DFT results

1. Janus SnSeS [P3m1], temperature: 600, doping: 20: r²SCAN's bands with HSE06's correction to the gap (with spin-orbit coupling) calculated band gap with spin-orbit coupling, negative for an overlap 1.50 eV